Compound, Symmetry, Case, Functional, Remark, Result
reaction in water in which the HO2⁻ anion oxidizes the Ge–H bond of GeH3-H, -, "3 additional explicit water molecules, 1 M etchant, single-step oxidation", DLPNO-CCSD(T)/CBS//B3LYP-D4 plus ωB97M-V/SMD solvation, this method missed its lab check, "Gibbs energy of the reactant complex relative to the separated reactants (25 °C) 16.3 kJ/mol; Gibbs energy of the transition state relative to the separated reactants (Ge-O forms, H-O forms, Ge-H breaks, O-O breaks and H transfer, 25 °C) 117.4 kJ/mol; Gibbs energy of the product complex relative to the separated reactants (25 °C) -350.4 kJ/mol"
β-Si3N4, No. 176, "chromium-on-silicon substitution, total spin moment of 2 μB in the 0 charge state and 3 μB in the -1 charge state", DD-r2SCAN + one-dimensional multiphonon theory with HSE06 coupling, "from an extrapolated curve; other routes probably dominate; depends on where the coupling is taken; such values missed their lab check badly, and real capture can be far faster", direct multiphonon capture cross-section at 300 K (hole capture at charge -1) 7.2e-23 cm²
bulk crystalline LaCl3, P63/m, etch reaction LaCl3(s) + 2 PMe3(g) → LaCl3(PMe3)2(g), ωB97M-V//r2SCAN+rVV10, only r2SCAN+rVV10 has a lab check's verdict, overall reaction energy per atom removed 1.57 eV
amorphous form of InGaZnO4, -, "In atom (bonded to 6 O; 3.95 Å from the defect) at interstitial H (charge -1; as a hydroxyl; nearest metals Zn at 2.4 Å, Zn at 2.6 Å, In at 2.8 Å, In at 2.8 Å and In at 2.9 Å)", DFT (r2SCAN), "not checked against measurements; a learned potential made the glass; it may ionize in a larger cell; metals trap two of the electrons, and in HSE06 such forms are almost never as stable as charge +1; without the cell's charged background, about 0.2 eV higher per unit of positive charge; with the core hole its sign may differ", initial-state In 1s binding-energy shift (relative to its element's mean in the defect-free film) -0.27 eV; initial-state In 1s binding-energy shift (relative to the same atom without the defect) -0.01 eV
Si0.5Ge0.5(100)-(2×1) slab with one H adsorbed on each atom of the surface dimers, -, "full inhibitor layer of (dimethylamino)trimethylsilane (bound by SiMe3(NMe2) + H* → SiC3H9* + C2H7N), grafting density 2.4 molecules/nm², 1.22 nm² simulation cell", rev-vdW-DF2//r2SCAN+rVV10, r2SCAN+rVV10 missed its lab check on layers' densities and losses; this layer may not form, mean reaction energy per molecule 0.01 eV; reaction energy of putting back the most weakly held molecule 0.25 eV
gaseous ReO3⁺, -, cation of: rhenium trioxide, ωB97M-V//ωB97X-D3(BJ), -, ground-state spin multiplicity 1
N2 adsorbate on the clean (110) surface of molybdenum, -, "adsorbed as the whole molecule, 0.89 per square nanometre", rev-vdW-DF2, the same calculation in r2SCAN+rVV10 missed its lab check, adsorption energy (negative if bound) -1.62 eV
amorphous SiO2 with 4.1 OH groups/nm², -, "C atom (in a molecule with no bond to the surface; bonded to 2 H, N and C; one of 4 alike) of intact adsorbed Zr(NEtMe)4, coverage 0.69 × 10¹⁴ cm⁻²", r2SCAN ΔSCF on r2SCAN+rVV10 geometries, "its lab check passed, but had no case like this; one small patch, and a learned potential made the glass; the surface is metastable, as it has a lower form; at best metastable, as a reacted form is lower", "core-level C 1s binding energy (from the vacuum level of the adsorbate-free surface, calibrated to one measured line) 290.92 eV"
alpha-Al2O3, No. 167, "osmium-on-aluminum substitution, total spin moment of 1 μB in the -2 charge state and 0 μB in the -3 charge state", DD-r2SCAN, one charge is never the lowest (negative U); a lower electronic state was found; one vibration describes it poorly; such values missed their lab check, "Huang Rhys factor (charge -2, from the geometry of charge -3) 71; effective phonon energy (charge -2, along the -2/-3 configuration coordinate) 40 meV; Huang Rhys factor (charge -3, from the geometry of charge -2) 58; effective phonon energy (charge -3, along the -2/-3 configuration coordinate) 49 meV"
ordered Mg0.75Hg0.25, No. 155, after r2SCAN structural relaxation, r2SCAN + Boltzmann transport with a constant relaxation time, this method missed its lab check on Hall coefficients for a constant mean free path; the mean Hall coefficient's sign depends on the scattering that is assumed, ordinary weak-field Hall coefficient at 295 K (negative if electron-like) (field along a) -0.255 ×10⁻¹⁰ m³/C; ordinary weak-field Hall coefficient at 295 K (negative if electron-like) (field along c) 2.08 ×10⁻¹⁰ m³/C; ordinary weak-field Hall coefficient at 295 K (negative if electron-like) (averaged over directions) 0.525 ×10⁻¹⁰ m³/C
cleavage of free Si2H3⁺ into SiH2 and SiH with the charge remaining on SiH2, -, parent molecule: disilenyl radical, ωB97M-V//ωB97X-D3(BJ), not checked against measurements, dissociation energy at 0 K 4.06 eV
gas-phase dissociative electron attachment e⁻ + RuCp(allyl)(CO) → Ru(allyl)(CO) + Cp⁻, -, -, ωB97M-V//ωB97X-D3(BJ), not checked against measurements, thermochemical threshold energy at 0 K 2.50 eV
ionizing electron–Rh(CO)(PH3) collision producing Rh(CO) + PH3⁺ + 2e in the gas phase, -, -, r2SCAN-D4//ωB97X-D3(BJ), not checked against measurements, thermochemical threshold energy at 0 K 11.18 eV
bixbyite In2O3, No. 206, "iron-on-indium substitution, charge +1, spin 2, on the In site with 6 O at a mean 2.19 Å, about C2 symmetry, nucleus: In with 6 O at 2.16 to 2.32 Å, 3.81 Å from the atom with the most spin, mean of 2 alike", r2SCAN on HSE06 geometries, -, quadrupole coupling eQVzz/h of ¹¹⁵In 176 MHz; net spin on the atom (in its Voronoi cell) 0.003 electrons
β-ZrF4(100), -, "reaction Zr(acac)3* + F* + Sn(acac)2(g) → Zr(acac)4* + SnF(acac)(g) at a top Zr atom (originally bonded to 6 F), 1.54 nm² cell", RPBE//r2SCAN+rVV10, not checked against measurements; a state may be metastable; crowded by its periodic images, reaction energy of the ligand's uptake 0.78 eV
the reaction cyclo[C(CH2CH3)(O)CHCHCHCH]* + O* → cyclo[C(CH2CH3)(O)CCHCHCH]* + OH* on Ru(10-15), -, -, harmonic transition-state theory on r2SCAN+rVV10//rev-vdW-DF2, the same calculation in rev-vdW-DF2 missed its lab check on barriers, "log10 of the forward rate constant in s⁻¹ (200 °C, per site at unit coverages) -2.1; log10 of the forward rate constant in s⁻¹ (300 °C, per site at unit coverages) 0.6; log10 of the forward rate constant in s⁻¹ (400 °C, per site at unit coverages) 2.4; log10 of the backward rate constant in s⁻¹ (300 °C, per site at unit coverages) 2.1"
amorphous phase of In-Ga-Zn-O with 1:2:1 cation stoichiometry, -, "O atom (bonded to 4 In; 2.58 Å from the defect) at an O vacancy (charge +2; the missing O was bonded to 2 In and 1 Ga; nearest metals Ga at 2.0 Å, In at 2.0 Å, In at 2.9 Å, In at 3.4 Å and Ga at 3.5 Å)", DFT (r2SCAN), "such values missed their lab check; a learned potential made the glass; includes a lasting rearrangement of the glass; the sign means little, as η is near 1", quadrupole coupling C_Q of ¹⁷O -3.46 MHz; field-gradient asymmetry η 0.90
ZnSe, -, "magnesium-on-zinc substitution, uncharged defects, concentration 1×10^20 cm^-3", PBEsol (partly with r2SCAN force constants) + T-matrix and Boltzmann transport, the same calculation in r2SCAN missed its lab check, mean phonon-defect scattering rate (0.5 THz) 0.020 ns⁻¹; mean phonon-defect scattering rate (1 THz) 0.39 ns⁻¹; mean phonon-defect scattering rate (1.5 THz) 4.8 ns⁻¹; mean phonon-defect scattering rate (2 THz) 12 ns⁻¹; mean phonon-defect scattering rate (3 THz) 9.0 ns⁻¹
the reaction cyclo[CCHCHCHCH]* → cyclo[CCCHCHCH]* + H* on Al-terminated Al3Ta(110), -, -, RPBE//rev-vdW-DF2, -, activation barrier from the adsorbed reactant 1.43 eV
B4 Al0.67Sc0.33N with 8.33% P occupancy of the anion site, -, "stress-free, Al32Sc16P4N44 SQS supercell, one configuration", hybrid DFT (HSE06), the same calculation in r2SCAN+rVV10 missed its lab check, optical permittivity perpendicular to c 5.16; optical permittivity along c 5.55
isolated slab with 4 metal-atom layers built from bulk non-polar Pbcn Hf0.5Zr0.5O2 in the (111) orientation, -, "orientation given in the axes of a 4.9 × 5.7 × 5.2 Å cell, Hf planes alternating with Zr planes, both faces clean", r2SCAN on r2SCAN+rVV10 geometries, not checked against measurements; it may have no barrier to the lower form; only metastable, surface energy (mean of both faces) 1.4 J/m²; energy relative to the bulk monoclinic (P21/c) phase 636.8 meV per cation; magnitude of the difference between its faces' vacuum levels 0.12 eV
Al(CH2CHCH2)(CH3) adsorbed on Al/Ir-terminated IrAl(110), -, -, rev-vdW-DF2, this method missed its lab check, "formation energy (against Al(s), CH4(g) and H2(g)) 1.20 eV"
He + S system (two neutral atoms in free space), -, "b = 0 trajectory on the lowest electronic state found, as a function of relative translational energy", scalar-relativistic MP2, not checked against measurements, distance of closest approach (at 1 eV) 1.846 Å; distance of closest approach (at 3 eV) 1.217 Å; distance of closest approach (at 10 eV) 0.928 Å; distance of closest approach (at 30 eV) 0.730 Å; distance of closest approach (at 100 eV) 0.523 Å; distance of closest approach (at 300 eV) 0.3394 Å
an extra Mo atom in amorphous Nb2O5, -, "charge +5, Fermi level at mid-gap, mean over cells' lowest sites", DFT (r2SCAN), not checked against measurements; a learned potential made the glass, solution energy (against bulk Mo) -4.83 eV; solution energy (against a free Mo atom) -10.44 eV
the second intermediate in the aqueous cleavage of the Ge-O bond of GeCl3-OGeH3 (a cluster model of GeO2) by H2O2 (keeping its O-O bond), -, "3 further explicit waters, etchant at 1 mol/L, associative path; at this point: adduct", B3LYP-D4/C-PCM, -, Ge-O distance (bond to the leaving group) 1.790 Å
"fluorinated wurtzite ZnO(10-10), with 11.9 F per nm²", -, "ligand transfer F* + TiCl4 → Cl* + TiFCl3, which hands Cl to a top Zn atom (originally bonded to 4 F and 1 O), 1.34 nm² cell", rev-vdW-DF2//r2SCAN+rVV10, "not checked against measurements; includes a rearrangement after desorption; the surface is metastable, as it has a lower form", desorption energy of the gaseous product -0.45 eV
wurtzite AlN with Sc on 12.5% of the cation sites, -, "stress-free, one quasi-random Al42Sc6N48 cell", DFT (LDA), the same calculation in r2SCAN+rVV10 missed its lab check, electromechanical coupling kt² 12.5 %
NbSi2, No. 181, "(10-11) surface, outer planes as cut: Nb/NbSi/Si/Si at depths of 0.0/0.6/1.1/1.7 Å", r2SCAN+rVV10//rev-vdW-DF2, not checked against measurements, surface energy (at mid-range chemical potentials) 3.1 J/m²
monoclinic ZrO2, No. 14, "titanium-on-zirconium substitution, charge +1, spin 1/2, about C1 symmetry, nucleus: O with 3 Zr at 2.16 to 2.24 Å and 1 Ti at 2.29 Å, 2.85 Å from the atom with the most spin", hybrid DFT (HSE06), "a lower, rearranged state exists", principal ¹⁷O hyperfine value (smallest in size) -0.47 MHz; principal ¹⁷O hyperfine value (middle in size) -0.48 MHz; principal ¹⁷O hyperfine value (largest in size) -10.3 MHz; core-polarization part of the isotropic ¹⁷O hyperfine coupling 2.52 MHz
amorphous phase of In-Ga-Zn-O with 1:1:2 cation stoichiometry, -, "O atom (neighbours Zn at 1.94 Å (which has 4 O), In at 2.13 Å (5 O), In at 2.27 Å (4 O), In at 2.38 Å (5 O); 3.78 Å from the defect) at an O vacancy (charge 0; the missing O was bonded to 2 In and 1 Ga; nearest metals In at 2.0 Å, In at 2.4 Å, Ga at 2.6 Å, Zn at 3.1 Å and In at 3.8 Å)", LAK ΔSCF on r2SCAN geometries, not checked against measurements; a learned potential made the glass, core-level O 1s binding-energy shift (relative to its element's mean in the defect-free film) -0.11 eV
"Rh/Rh via interface, fcc (111) on both sides, with 7.1 H atoms/nm² at the interface", -, "from bottom to top, no twist between close-packed directions, aligned leads", DFT (r2SCAN), an idealized interface, mean Bader charge of the interlayer's H atoms -0.10 e; shortest H-Rh distance 1.93 Å
the gas-phase reaction Rh2Cl2(PF3)4 → 2 RhCl(PF3)2, -, -, ωB97M-V//PBE0-D3(BJ), not checked against measurements, dissociation enthalpy at 298 K 234.4 kJ/mol